Calculated properties

At the r²SCAN+rVV10 level, the band of the rock of CH3 bonded to O (4 modes per cell) at the reacting site after the step Si-H* + Si(nPr)(OMe)3 → Si-Si(nPr)(OMe)2* + MeOH on (2×1)-reconstructed Si(100) surface with each dimer atom capped by a single H (1.2 nm² supercell) (remark: not checked against measurements; this method's intensities are noisy on Si and Ge, and weak ones by twofold or more; the product may have lower forms) shows an infrared band strength per cell for out-of-plane polarisation of 2.1 km/mol.
At the DFT-PBEsol level, the band of the torsion of CH3 bonded to N (one mode per cell) at the reacting site after the step N-H* + Hf(NEtMe)4 → N-Hf(NEtMe)3* + HNEtMe on alpha-cristobalite SiO$_2$ (101) surface carrying 4.9 × 10¹⁴ NH$_2$/cm² (1.6 nm² supercell) (remark: not checked against measurements; one of several forms of this termination; the product may have lower forms; rough, from few k-points) shows a sum of the two in-plane components of the infrared intensity per cell of 12 km/mol.